Ba8P4SO in C2/m by MACE-MPA-0 (machine-learned potential) → atomic volume 35.3 Å3/atom
Li₂AgAsS₄ in #121 by r2SCAN → atomic volume 20.8 Å3/atom
InAl₇As₅Bi₃ in #160 by PBE0+SOC → atomic volume 26.7 Å3/atom
Cu2CdSiSeTe3 in Cm by LDA → atomic volume 25.6 Å3/atom